Calculated properties

Sc4InSeS2 (space group P2/m) | r2SCAN meta-GGA | mean In-site bond distance (CN = 6) 2.835 Å